Calculated properties

We ran DFT-r2SCAN on NaInAs2O7 (C2/c) and found that its distance to the next valence band is 0.00 eV.
We ran DFT-r2SCAN on La1 Sc1 Si4 (Pbam, #55) and found that its mean Bader basin volume (La) is 22.6 Å³, its mean Bader basin volume (Sc) is 11.2 Å³ and its mean Bader basin volume (Si) is 20.9 Å³.